When Fe2Co4InGa (space group P4/mmm) is calculated with r2SCAN+rVV10, the DOS within ~0.4 eV of EF is 0.575 states/eV per atom, the spin polarisation in the vicinity of the Fermi level is -33.64 % and the maximum spin magnetic moment on a single atom is 3.024 Bohr magnetons. We ran r2SCAN on a (110)-oriented Mg3Pd2In surface (space group P4/mmm, #123) (8.7 Å slab) and found that its surface energy is 1.05 J/m². We ran PBEsol on V_{Tl}[0] in TlGaF6 (space group R-3, #148) (32-atom host supercell) and found that its net spin magnetic moment per cell is 3 Bohr magnetons and its maximum spin magnetic moment on a single atom is 0.338 Bohr magnetons. We ran PBEsol on a freestanding sheet of SnPt2O6 and found that its electron affinity (EA) is 5.13 eV.